First-principles data

Compound & Symmetry & Case & Method & Remark & Result \\
\hline
HfO$_2$-on-SiO$_2$ dielectric stack on the (001) surface of silicon & - & Hf atom (bonded to 5 O at 1.89 to 2.20 Å; 2.8 Å into the amorphous HfO2 from the SiO2/HfO2 interface nearest the channel's lower face) in a stack & HSE06 ΔSCF & atoms' shifts narrowly missed their lab check; one small model of the interface; a final state kept from drawing electrons into an empty level; the frozen core made Hf's shifts 21% too large in test molecules & core-level Hf 4f binding-energy shift (relative to the mean line inside the amorphous HfO2) -0.06 eV \\
amorphous Hf0.5Zr0.5O2 on amorphous SiO2 & - & Hf atom (bonded to 6 O at 2.02 to 2.22 Å and 1 H at 2.20 Å; bonded to the added H; 3.4 Å into the amorphous Hf0.5Zr0.5O2 from the interface) at interstitial H (charge -2; spin moment 1 μB; 4.5 Å into the amorphous Hf0.5Zr0.5O2 from the interface) in a stack & r2SCAN ΔSCF on HSE06 geometries & atoms' shifts narrowly missed their lab check; one small model of the interface; the mean of any spin-split line; includes a wider rearrangement of the stack; includes a move of the unpaired electrons, which photoemission may not show; the frozen core made Hf's shifts 21% too large in test molecules & core-level Hf 4f binding-energy shift (relative to the same atom without the defect) -0.88 eV \\
A-type La$_2$O$_3$ & - & hafnium on the lanthanum site next to a hydrogen interstitial defect, charge +2, on the O site with 4 La at 2.37 to 2.45 Å, atom: Hf with 5 O at 2.01 to 2.12 Å and 1 H at 2.51 Å, part of the defect & HSE06 ΔSCF on r2SCAN geometries & such values missed their lab check, which had only other elements; the frozen core may make Hf's shifts 10 to 20% too large & core-level Hf 4f binding-energy shift (relative to Hf on La's site at charge +1) 0.00 eV \\
HfO$_2$ on SiO$_2$ (both amorphous) & - & Hf atom (bonded to 6 O at 1.94 to 2.23 Å; 4.2 Å from the defect's centre; 1.1 Å into the amorphous HfO2 from the interface) at interstitial O (charge -2; 1.4 Å into the amorphous SiO2 from the interface) in a stack & PBEsol ΔSCF on HSE06 geometries & atoms' shifts narrowly missed their lab check; one small model of the interface; includes a wider rearrangement of the stack; a lower structure may be missing; the frozen core made Hf's shifts 21% too large in test molecules & core-level Hf 4f binding-energy shift (relative to the mean line inside the amorphous HfO2 without the defect) -0.52 eV; initial-state part of the Hf 4f shift (relative to the mean line inside the amorphous HfO2 without the defect) -0.71 eV; final-state (screening) part of the Hf 4f shift (relative to the mean line inside the amorphous HfO2 without the defect) 0.19 eV \\
monoclinic ZrO$_2$ & - & fluorine on the oxygen site next to hafnium on the zirconium site, charge +1, on the O site with 3 Zr at 2.05 to 2.16 Å, atom: Hf with 6 O at 2.04 to 2.22 Å and 1 F at 2.15 Å, part of the defect & PBEsol ΔSCF on r2SCAN geometries & such values missed their lab check, which had only other elements; the frozen core may make Hf's shifts 10 to 20% too large & core-level Hf 4f binding-energy shift (relative to Hf on Zr's site at charge 0) 0.37 eV \\
Hf$_{0.5}$Zr$_{0.5}$O$_2$-on-SiO$_2$ dielectric stack on the (001) surface of silicon & - & Hf atom (bonded to 5 O at 1.91 to 2.18 Å; 3.5 Å from the defect's centre; 2.8 Å into the amorphous Hf0.5Zr0.5O2 from the SiO2/Hf0.5Zr0.5O2 interface nearest the channel's lower face) at interstitial H (charge +1; 1.0 Å into the amorphous Hf0.5Zr0.5O2 from the SiO2/Hf0.5Zr0.5O2 interface nearest the channel's lower face) in a stack & r2SCAN ΔSCF on HSE06 geometries & atoms' shifts narrowly missed their lab check; one small model of the interface; a final state kept from drawing electrons into an empty level; the frozen core made Hf's shifts 21% too large in test molecules & core-level Hf 4f binding-energy shift (relative to the mean line inside the amorphous Hf0.5Zr0.5O2 without the defect) 0.20 eV \\
AlN & - & hafnium on the aluminum site next to silicon on the aluminum site, charge 0, atom: Hf with 4 N at 2.02 to 2.17 Å, part of the defect & PBEsol ΔSCF on r2SCAN geometries & such values missed their lab check, which had only other elements; the frozen core may make Hf's shifts 10 to 20% too large & core-level Hf 4f binding-energy shift (relative to Hf on Al's site at charge +1) -1.26 eV \\
rhombohedral perovskite LaAlO$_3$ & - & calcium on the lanthanum site next to hafnium on the aluminum site, charge 0, atom: Hf with 6 O at 2.00 to 2.04 Å, part of the defect & r2SCAN ΔSCF & such values missed their lab check, which had only other elements; the frozen core may make Hf's shifts 10 to 20% too large & core-level Hf 4f binding-energy shift (relative to Hf on Al's site at charge +1) -0.15 eV; initial-state part of the Hf 4f shift (relative to Hf on Al's site at charge +1) -0.16 eV; final-state (screening) part of the Hf 4f shift (relative to Hf on Al's site at charge +1) 0.01 eV \\
HfO$_2$ on InGaZn$_4$O$_7$ (both amorphous) & - & added Hf atom (bonded to 6 O at 2.02 to 2.17 Å; 2.0 Å into the amorphous InGaZn4O7 from the interface) at Hf on Zn's site with added H (charge +3; 3.5 Å into the amorphous InGaZn4O7 from the interface) in a stack & r2SCAN ΔSCF on HSE06 geometries & atoms' shifts narrowly missed their lab check; one small model of the interface; includes a wider rearrangement of the stack; the frozen core made Hf's shifts 21% too large in test molecules; includes this model's interface dipole & core-level Hf 4f binding-energy shift (relative to the mean line inside the amorphous HfO2 without the defect) 0.26 eV \\
ordered Hf$_{0.5}$Zr$_{0.5}$O$_2$ & Pc, No. 7 & carbon on the oxygen site next to tungsten on the hafnium site, polar orthorhombic phase, Hf and Zr in alternate (001) planes, charge 0, on the O site with 2 Hf at 2.04 to 2.13 Å and 1 Zr at 2.17 Å, atom: Hf with 6 O at 2.04 to 2.24 Å and 1 C at 2.28 Å, 2.3 Å from the defect & HSE06 ΔSCF on r2SCAN geometries & such values missed their lab check, which had only other elements; the frozen core may make Hf's shifts 10 to 20% too large & core-level Hf 4f binding-energy shift (relative to the perfect crystal) -0.24 eV \\
baddeleyite-type HfO$_2$ & - & osmium on the hafnium site, charge -2, atom: Hf with 7 O at 1.96 to 2.27 Å, 3.9 Å from the defect & HSE06 ΔSCF on r2SCAN geometries & such values missed their lab check, which had only other elements; the frozen core may make Hf's shifts 10 to 20% too large & core-level Hf 4f binding-energy shift (relative to the perfect crystal) -0.84 eV \\
amorphous HfO2 on monolayer MoS2 & - & Hf atom (bonded to 6 O at 2.07 to 2.21 Å; 2.1 Å from the defect's centre; 5.3 Å into the amorphous HfO2 from the interface) at an O vacancy (charge 0; 5.1 Å into the amorphous HfO2 from the interface) in a stack & PBEsol ΔSCF on HSE06+D3(BJ) geometries & atoms' shifts narrowly missed their lab check; one small model of the interface; the frozen core made Hf's shifts 21% too large in test molecules & core-level Hf 4f binding-energy shift (relative to the same atom without the defect) -0.59 eV; initial-state part of the Hf 4f shift (relative to the same atom without the defect) -0.20 eV; final-state (screening) part of the Hf 4f shift (relative to the same atom without the defect) -0.39 eV \\
HfO$_2$ on In$_3$GaZn$_2$O$_8$ (both amorphous) & - & Hf atom (bonded to 6 O at 1.94 to 2.68 Å; 3.2 Å from the defect's centre; 4.7 Å into the amorphous HfO2 from the interface) at an O vacancy (charge 0; 5.5 Å into the amorphous HfO2 from the interface) in a stack & HSE06 ΔSCF & atoms' shifts narrowly missed their lab check; one small model of the interface; the frozen core made Hf's shifts 21% too large in test molecules & core-level Hf 4f binding-energy shift (relative to the mean line inside the amorphous HfO2 without the defect) -0.54 eV \\
Si(001)–HfO$_2$ interface & - & Hf atom (bonded to 6 O at 2.00 to 2.21 Å; 3.8 Å from the defect's centre; 5.6 Å into the amorphous HfO2 from the interface) at an O vacancy (charge 0; 6.6 Å into the amorphous HfO2 from the interface) in a stack & HSE06 ΔSCF & atoms' shifts narrowly missed their lab check; one small model of the interface; the frozen core made Hf's shifts 21% too large in test molecules & core-level Hf 4f binding-energy shift (relative to the mean line inside the amorphous HfO2 without the defect) -0.42 eV \\
amorphous HfO2 on amorphous InGaZnO4 & - & Hf atom (bonded to 8 O at 2.09 to 2.75 Å; 1.8 Å from the defect's centre; 1.2 Å into the amorphous HfO2 from the interface) at an O vacancy (charge +2; 1.9 Å into the amorphous HfO2 from the interface) in a stack & PBEsol ΔSCF on HSE06 geometries & atoms' shifts narrowly missed their lab check; one small model of the interface; includes a wider rearrangement of the stack; atoms move off their sites; the defect has rebonded away from its first site; the frozen core made Hf's shifts 21% too large in test molecules & core-level Hf 4f binding-energy shift (relative to the same atom without the defect) 0.59 eV; initial-state part of the Hf 4f shift (relative to the same atom without the defect) 0.66 eV; final-state (screening) part of the Hf 4f shift (relative to the same atom without the defect) -0.07 eV \\
HfO$_2$ on InGa$_3$Zn$_2$O$_8$ (both amorphous) & - & Hf atom (bonded to 6 O at 2.01 to 2.31 Å and 2 F at 2.24 to 2.52 Å; bonded to the added F; 0.2 Å into the amorphous HfO2 from the interface) at an O vacancy with added 2 F (charge 0; 1.4 Å into the amorphous HfO2 from the interface) in a stack & r2SCAN ΔSCF on HSE06 geometries & atoms' shifts narrowly missed their lab check; one small model of the interface; includes a wider rearrangement of the stack; the frozen core made Hf's shifts 21% too large in test molecules & core-level Hf 4f binding-energy shift (relative to the same atom without the defect) 0.30 eV \\
alpha-Al2O3 & R-3c & Hf on Al's site next to Y on Al's site, charge -1, atom: Hf with 6 O at 1.96 to 2.29 Å, part of the defect & HSE06 ΔSCF on r2SCAN geometries & such values missed their lab check, which had only other elements; the frozen core may make Hf's shifts 10 to 20% too large & core-level Hf 4f binding-energy shift (relative to Hf on Al's site at charge +1) -3.32 eV \\
cubic Y$_2$O$_3$ & - & hafnium on the yttrium site next to an oxygen-site vacancy, charge -1, on the Y site with 6 O at 2.25 to 2.33 Å, atom: Hf with 5 O at 2.07 to 2.39 Å, part of the defect & PBEsol ΔSCF on r2SCAN geometries & such values missed their lab check, which had only other elements; the frozen core may make Hf's shifts 10 to 20% too large; less sure, as charge may have moved towards the hole & core-level Hf 4f binding-energy shift (relative to Hf on Y's site at charge +1) -1.64 eV \\
amorphous HfO$_2$/monolayer WS$_2$ stack & - & Hf atom (bonded to 5 O at 1.92 to 2.17 Å; 2.3 Å from the defect's centre; 6.7 Å into the amorphous HfO2 from the interface) at an O vacancy (charge 0; 5.2 Å into the amorphous HfO2 from the interface) in a stack & HSE06 ΔSCF on HSE06+D3(BJ) geometries & atoms' shifts narrowly missed their lab check; one small model of the interface; the frozen core made Hf's shifts 21% too large in test molecules & core-level Hf 4f binding-energy shift (relative to the mean line inside the amorphous HfO2 without the defect) -0.50 eV \\
TaN(001)/m-HfO$_2$(001)/TaN(001) stack & - & Hf atom (bonded to 5 O at 1.99 to 2.25 Å and 1 Cl at 2.52 Å; bonded to the added Cl; 3.5 Å into the monoclinic HfO2(001) from the electrode's outer plane) at Cl on O's site (2.2 Å into the monoclinic HfO2(001) from the electrode's outer plane) in a stack & r2SCAN ΔSCF & atoms' shifts narrowly missed their lab check; one small model of the interface; the stack has a lower, rebuilt form; without the defect, a final state screened by an electron from the metal, up to 1 eV under the poorly screened one; a final state screened by an electron from the metal, up to 1 eV under the poorly screened one; the frozen core made Hf's shifts 21% too large in test molecules & core-level Hf 4f binding-energy shift (relative to the same atom without the defect) -0.07 eV \\
alpha-quartz GeO$_2$ & - & hafnium on the germanium site next to an oxygen-site vacancy, charge +2, atom: Hf with 6 O at 1.89 to 2.65 Å, part of the defect & HSE06 ΔSCF on r2SCAN geometries & such values missed their lab check, which had only other elements; the frozen core may make Hf's shifts 10 to 20% too large & core-level Hf 4f binding-energy shift (relative to Hf on Ge's site at charge 0) 1.42 eV \\
amorphous HfO$_2$/monolayer WSe$_2$ stack & - & Hf atom (bonded to 6 O at 1.97 to 2.25 Å and 1 F at 2.13 Å; bonded to the added F; 2.3 Å into the amorphous HfO2 from the interface) at an O dangling bond (backed by two Hf) with F in place of the O (charge 0; 1.4 Å into the amorphous HfO2 from the interface) in a stack & PBEsol ΔSCF on HSE06+D3(BJ) geometries & atoms' shifts narrowly missed their lab check; one small model of the interface; the frozen core made Hf's shifts 21% too large in test molecules & core-level Hf 4f binding-energy shift (relative to the same atom without the defect) 0.14 eV; initial-state part of the Hf 4f shift (relative to the same atom without the defect) 0.12 eV; final-state (screening) part of the Hf 4f shift (relative to the same atom without the defect) 0.02 eV \\
HfO$_2$ on Al$_2$O$_3$ (both amorphous) & - & Hf atom (bonded to 5 O at 1.97 to 2.11 Å; 6.0 Å from the defect's centre; 0.8 Å into the amorphous HfO2 from the interface) at interstitial H (charge +1; 1.9 Å into the amorphous Al2O3 from the interface) in a stack & PBEsol ΔSCF on HSE06 geometries & atoms' shifts narrowly missed their lab check; one small model of the interface; the frozen core made Hf's shifts 21% too large in test molecules & core-level Hf 4f binding-energy shift (relative to the same atom without the defect) 0.12 eV; initial-state part of the Hf 4f shift (relative to the same atom without the defect) 0.13 eV; final-state (screening) part of the Hf 4f shift (relative to the same atom without the defect) -0.01 eV \\